Simulation summary

LDA gives SrCu3 [R-3m] a mean density of states in a window of roughly ±0.2 eV centred on E_F of 0.393 states/eV per atom and a Fermi velocity averaged over the Fermi surface of 6.503 10⁵ m/s. WC gives LaIrPdSb₂ [P4/nmm, tetragonal] a mean density of states in a window of roughly ±0.2 eV centred on E_F of 0.426 states/eV per atom.